## formation of cyclo[CCCCH(O)CH]* and H* from cyclo[CCCH(O)CHCH]* on the Ru(10-15) facet
r²SCAN+rVV10//rev-vdW-DF2 results
remark: not checked against measurements
reaction energy (each species adsorbed separately): 0.00 eV

## reaction Mo(CH2CHCH2)Cp(CO)2* + H* → MoCp(CO)2* + CH3CHCH2* on Mo(110)
rev-vdW-DF2 results
remark: this method puts whole depositions too far uphill
reaction energy (each species adsorbed separately): -0.64 eV